At the HSE06 level, a neutral vacant As site (site 3 of 7) in As7 Ga1 In7 P1 (P1) (32-site supercell, all Δμ = 0 relative to the elemental phases) (remark: doubtful: it includes the strain energy of another functional's geometry) shows an E_f of 2.78 eV. According to rev-vdW-DF2, a (110) thin film of Co2 Si1 Zn1 (slab thickness of about 11 Å, surface indexed in the ordered cell) has an electron work function of 5.03 eV. According to PBEsol, a (100) thin film of Ru1 Si2 Ti2 (slab thickness of about 9 Å, indexed in the ordered cell, Ti atoms nearest the surface replaced with Hf) has a mean nearest-neighbour (NN) spacing of 2.478 Å, a vertical distance between the top and bottom atoms of 8.170 Å and a nearest-neighbour separation between a substitutional atom and the host film of 2.683 Å. At the PBEsol level, a (0001)-oriented surface of hexagonal TbH3O3 (P6_3/m) (t_film = 8.8 Å) shows a slab thickness d between the centres of the outermost atoms of 8.401 Å and a minimum nearest-neighbour distance of 0.973 Å. According to r2SCAN, the (100) surface of Co2Ge3O8 (C2/m) (4.8 Å film) has a maximum local spin moment of 2.457 μ_B. At the r2SCAN0 level, a neutral Rb vacancy in Rb2TeN2 (C2/c) (30-atom cell) shows a calculated widest gap in the density of states around EF of 2.713 eV, a calculated HOMO-LUMO energy gap ΔEHL of 0.417 eV, a M_tot per cell of 1 μ_B and a maximum local spin moment of 0.433 μ_B. At the N12 level, HfFe4Al8 (I4/mmm) shows a density of states within about 0.4 eV of the Fermi energy of 0.563 states/eV per atom, a spin polarization P close to the Fermi level of -18.12 % and a maximum local spin moment of 1.196 μ_B. At the DSH level, a Na-for-Sr substitution in Ruddlesden-Popper distrontium titanate (I4/mmm) (1 in every 10 substituted) shows a calculated HOMO-LUMO energy gap ΔEHL of 0.000 eV, a M_tot per cell of 1 μ_B and a maximum local spin moment of 0.252 μ_B. According to HSE06, a (001)-oriented surface of Mg4 Sn3 (Immm) (t_film = 11.3 Å) has an electron work function of 3.42 eV. At the rev-vdW-DF2 level, K2Te3 (Pnma) shows a calculated widest gap in the density of states around EF of 0.582 eV and a calculated HOMO-LUMO energy gap ΔEHL of 0.582 eV. According to r2SCAN+D3(BJ), In2 S5 Sb2 Te1 (Cm) has a mixing enthalpy with respect to P3m1 InSbS3 and P3m1 InSbTe3 of 50.98 meV per atom. According to BEEF-vdW, a Ge-for-P substitution in Br5 Ca4 P1 (C2/m) (1 in every 4 substituted) (remark: doubtful: it includes the strain energy of another functional's geometry) has a substitutional energy of 2.66 eV.